Calculated properties

crystal & symmetry & case & method & remark & result \\
\hline
amorphous ZrO2 on amorphous Al2O3 & - & Zr atom (bonded to 6 O at 2.06 to 2.33 Å and 1 Al at 3.19 Å; 2.3 Å from the defect's centre; 0.6 Å into the amorphous ZrO2 from the interface) at an O vacancy (charge 0; 0.9 Å into the amorphous Al2O3 from the interface) in a stack & r2SCAN ΔSCF on HSE06 geometries & atoms' shifts narrowly missed their lab check; one small model of the interface; includes a wider rearrangement of the stack & ΔE$_{B}$(Zr 3d) referenced to the average line position inside the a-ZrO$_{2}$ layer without the defect -0.35 eV \\
HfZrO$_{4}$ (HZO) & Pc, No. 7 & H$_{i}$–La$_{Hf}$ complex, polar orthorhombic phase, Hf and Zr in alternate (001) planes, charge 0, atom: Zr with 7 O at 2.03 to 2.32 Å, 3.8 Å from the defect & r2SCAN ΔSCF & such values missed their lab check, which had only other elements & ΔE$_{B}$(Zr 3d) relative to the perfect crystal -0.17 eV; Zr 3d initial-state CLS vs. defect-free bulk -0.18 eV; screening contribution to the Zr 3d binding-energy shift with respect to the pristine crystal 0.01 eV \\
a-ZrO$_{2}$ on a-SiO$_{2}$ & - & Zr atom (bonded to 7 O at 2.01 to 2.60 Å; 3.0 Å from the defect's centre; 0.8 Å into the amorphous ZrO2 from the interface) at an O vacancy (charge 0; 2.8 Å into the amorphous ZrO2 from the interface) in a stack & HSE06 ΔSCF & atoms' shifts narrowly missed their lab check; one small model of the interface; includes a wider rearrangement of the stack; atoms move off their sites & ΔE$_{B}$(Zr 3d) referenced to the average line position inside the a-ZrO$_{2}$ layer without the defect -2.06 eV \\
m-zirconium dioxide & - & H$_{i}$–Ta$_{Zr}$ complex, charge 0, atom: Zr with 7 O at 2.05 to 2.31 Å and 1 H at 2.34 Å, 2.3 Å from the defect & HSE06 ΔSCF on r2SCAN geometries & such values missed their lab check, which had only other elements & ΔE$_{B}$(Zr 3d) relative to the perfect crystal 0.04 eV \\